HfZrO4 (No. 7), O interstitial (O_{i}), net spin 1 μB at charge +1 and 0 μB at charge 0; DFT-r2SCAN (remark: one charge is never the lowest (negative U); this method missed its lab check); trap level Et − Ev (1+/0): 0.17 eV; trap depth Ec − Et (1+/0): 4.30 eV
tetragonal HfO2, substitutional Li impurity at the Hf site (Li_{Hf}); DFT-HSE06 (remark: not converged with the cell's size; the host's gap may be too narrow); trap level Et − Ev (2+/1+): 0.92 eV; trap depth Ec − Et (2+/1+): 5.41 eV; trap level Et − Ev (1+/1-): 1.63 eV; trap depth Ec − Et (1+/1-): 4.70 eV; trap level Et − Ev (1-/3-): 1.75 eV; trap depth Ec − Et (1-/3-): 4.59 eV